DFT results

Compound	Space group	Theory	Cell volume per atom [A^3/atom]
monoclinic Ni4GeSi3	Pm, no. 6	DFT (PBEsol)	12.1
MgGa2Sb2	R-3m	MACE-MPA-0 (machine-learned potential)	27.1